GaAl₂N₃ (No. 8), Va_Ga defect, at (0.33, 0, 0.66), Wyckoff 2a / r2SCAN with HSE06 band edges / zero-phonon transition energy for electron capture by the q = 0 defect: 2.70 eV / reorganization energy for electron capture by the q = 0 defect: 0.48 eV / average vibrational quantum for electron capture by a centre of charge 0: 69 meV / lower bound to the Huang-Rhys S factor for electron capture at a centre in charge state 0: 6.9 / classical CC-diagram barrier to nonradiative electron trapping by a defect of charge 0: 2.58 eV / vertical emission energy for radiative electron capture by the 0 state: 2.22 eV
Zn₇P₁₀ (No. 43), N_P defect, crystallographic site 16b, atomic coordinates (0.04, 0.44, 0.86) / r2SCAN with HSE06 band edges / zero-phonon transition energy for hole capture by the q = -2 defect: 1.73 eV / Franck–Condon relaxation energy on hole trapping by the -2 charge state: 0.59 eV / mean energy of the phonons coupled to hole capture by a centre of charge -2: 26 meV / classical hole capture barrier (q = -2): 0.55 eV / peak emission energy Eem for hole capture at charge -2 (if radiative): 1.14 eV / spectral width of the emission at T = 300 K (h⁺ capture, initial q = -2): 0.43 eV
SrZnBi₂ (No. 139), (001) slab, Sr termination above Bi / r2SCAN+rVV10 / WF: 2.22 eV
beta-trisilicon tetranitride, Hf_Si-P_Si pair / HSE06 (remark: some electrons of Hf_Si–P_Si(-5) may be the host's own; Hf_Si–P_Si(-5) may not be converged; some electrons of Hf_Si(-2) may be the host's own; some electrons of P_Si(-3) may be the host's own) / binding energy (positive means attraction) for EF at the CBM: 0.64 eV